First-principles data

At the r2SCAN with the gap of HSE06, with independent particles level, ordered In₀.₈Ga₀.₂N (space group I4̄) (gap: HSE06, wavelength: 193, period: 100, width: 30, height: 150) shows an index of refraction of the film at 193 nm of 2.46 and a k_film(193 nm) of 1.07.